Simulation summary

ThCoSi3(100) surface [No. 107], 12.4 Å slab | r2SCAN meta-GGA | surface energy γ 1.41 J m-2
TiTaN(100) surface [No. 65], 10.5 Å slab | DFT (PBEsol) (remark: doubtful: it includes the strain energy of another functional's geometry) | surface energy γ 2.69 J m-2
fluorite-type platinum dialuminide(111) surface, 3.4 Å slab | PBEsol+SOC (remark: doubtful: it includes the strain energy of another functional's geometry) | surface energy γ 1.27 J m-2
BaCdAsF(100) surface [No. 129], 8.8 Å slab | PET-MAD-S 1.6 (machine-learned potential) | surface energy γ 0.68 J m-2
Si2CGe(11-20) surface [No. 156], 6.8 Å slab | PET-OMAD-S (machine-learned potential) | surface energy γ 0.56 J m-2
orthorhombic indium(II) sulfide(010) surface, 21.3 Å slab | DFT (PBEsol) | surface energy γ 0.79 J m-2
diplatinum silicide (Pt2Si) [No. 139], (101) face, 6.6 Å slab | MACE-MPA-0 (machine-learned potential) (remark: doubtful) | surface energy γ 1.33 J m-2
germanium (Ge) [No. 194], (10-11) face, 9.3 Å slab | DFT (PBEsol) | surface energy γ 0.51 J m-2; vs experiment: Ge (Fd-3m): surface energy = 1.06 J/m² ({111} implied)
In2PAs(11-20) surface [No. 156], 8.4 Å slab | DFT (PBEsol) | surface energy γ 0.52 J m-2
ε-Au3In(100) surface, 4.7 Å slab | PET-MAD-S 1.6 (machine-learned potential) | surface energy γ 0.70 J m-2
tetragonal Ba-122(101) surface [No. 139], 11.4 Å slab | r²SCAN+rVV10 (remark: doubtful: it includes the strain energy of another functional's geometry) | surface energy γ 1.48 J m-2
PdZnAl4 [I422], (100) surface, 6.2 Å film | PET-OMat-S (machine-learned potential) | surface energy γ 0.92 J m-2
CuPt-ordered InGaAs2(11-20) surface [No. 160], 8.3 Å slab | PBE+D3(BJ) (remark: doubtful: it includes the strain energy of another functional's geometry) | surface energy γ 0.67 J m-2
MgCdZn2O4(010) surface [No. 38], 7.8 Å slab | DFT (PBEsol) | surface energy γ 2.44 J m-2
CoNi2Si6 [P-3m1], (10-10) surface, 13.1 Å film | DFT (PBEsol) | surface energy γ 1.81 J m-2
AlGa2As3(010) surface [No. 36], 10.4 Å slab | DFT-LDA (remark: doubtful: it includes the strain energy of another functional's geometry) | surface energy γ 0.72 J m-2
PtAl(110) surface [No. 123], 13.5 Å slab | DFT-LDA (remark: doubtful: it includes the strain energy of another functional's geometry) | surface energy γ 1.28 J m-2
IrCoNiSi6(100) surface [No. 107], 3.9 Å slab | SevenNet-l3i5 (machine-learned potential) | surface energy γ 1.37 J m-2
GaAl2PAs2 [P3m1], (11-20) surface, 7.9 Å film | r2SCAN meta-GGA (remark: doubtful: it includes the strain energy of another functional's geometry) | surface energy γ 0.84 J m-2
lanthanum copper oxytelluride (LaCuOTe) [No. 129], (100) face, 8.4 Å slab | PET-OMAD-S (machine-learned potential) | surface energy γ 0.50 J m-2
gamma-TiCu(001) surface, 5.9 Å slab | DFT (PBEsol) (remark: doubtful: it includes the strain energy of another functional's geometry) | surface energy γ 2.91 J m-2
Zr5CN4(100) surface [No. 12], 18.7 Å slab | r2SCAN meta-GGA (remark: doubtful: it includes the strain energy of another functional's geometry) | surface energy γ 2.69 J m-2
Si2N2O [Cmc21], (010) surface, 5.5 Å film | DFT (PBE) (remark: doubtful: it includes the strain energy of another functional's geometry) | surface energy γ 2.03 J m-2
tetragonal Nb4N3(100) surface, 10.9 Å slab | DFT (PBEsol) | surface energy γ 1.85 J m-2